1. bare Ru(0001) surface, reaction [C8H18O3P]H* + HfCp(NMe2)3 → [C8H18O3P]Hf(C5H5)(NMe2)2* + HNMe2 (HfCp(NMe2)3 = (cyclopentadienyl)tris(dimethylamido)hafnium) at a full inhibitor layer of octylphosphonic acid (bound by OctPO3H2 → PC8H18O3* + ½ H2; 5.7 per nm²), 1.57 nm² cell, gas at 10 Pa: transition-state theory on optB88-vdW//r2SCAN+rVV10 (remark: not checked against measurements; a lower path may exist; a structure isn't fully relaxed; an inhibitor lifts off the surface, over an unknown barrier; from a constrained structure, not a true saddle; the final products' energy is unknown; with estimated vibrations) base-10 logarithm of the per-site net rate in s⁻¹ at 150 °C, assuming no competing reactions -136.8, base-10 logarithm of the per-site net rate in s⁻¹ at 250 °C, assuming no competing reactions -112.0, base-10 logarithm of the per-site net rate in s⁻¹ at 350 °C, assuming no competing reactions -95.1